monoclinic hafnium(IV) oxide (P2_1/c), V_O–F_O complex, charge -2, spin 1/2, on the O site with 4 Hf at a mean 2.20 Å and the O site with 3 Hf at a mean 2.08 Å, about C1 symmetry, nucleus: Hf with 6 O at 2.13 to 2.32 Å, 3.17 Å from the atom with the most spin by DD-PBE0 on HSE06 geometries (remark: hardly checked against measurements for such a metal; the orbital term is left out, and may be large; the isotropic part lacks core polarization) -> ¹⁷⁷Hf isotropic hyperfine parameter a_iso 87.0 MHz, dipolar ¹⁷⁷Hf hyperfine coupling constant T (A∥ = a_iso + 2T) 7.67 MHz